Computed values

cubic MgYAg₂ (Fm-3m) | r²SCAN | phonon-limited resistivity at 300 K 24 μΩ cm